First-principles data

When interstitial B in wurtzite ZnO (P63mc) (charge +3) is calculated with HSE06 (remark: rough, as an atom is too loosely held to be harmonic), the stretching constant k(B–O) for the nearest O among atoms neighboring B or its starting site is 24.6 eV/Å², the longitudinal force constant between B and each of the 2nd to 3rd nearest O atoms neighboring it or its starting site is 22.6 eV/Å², the stretching constant k(B–Zn) for the nearest Zn among atoms neighboring B or its starting site is 5.4 eV/Å², the k_stretch(B–Zn) for the 2nd nearest Zn neighbouring B or its starting site is 4.5 eV/Å² and the k_stretch(B–Zn) for the 3rd closest Zn to B among those adjacent to it or to its initial site is 3.6 eV/Å².